Simulation summary

Within PBEsol, MoCo2Al (Fm-3m, cubic) (↑↓↑↓ spin order) (remark: doubtful) is found to have a D(E) averaged from about 0.4 eV below to about 0.4 eV above EF of 1.107 states/eV per atom.
β-BaHfP2O8 was studied in MACE-MPA-0+D3(BJ) (machine-learned potential), where its isotropic shear modulus μ (Hill approximation) equals 38.76 GPa, its Young's modulus E in the Hill approximation equals 97.83 GPa, its second-order elastic constant C11 equals 158.2 GPa, its second-order elastic constant C12 equals 84.18 GPa, its second-order elastic constant C13 equals 31.88 GPa and its second-order elastic constant C33 equals 74.40 GPa.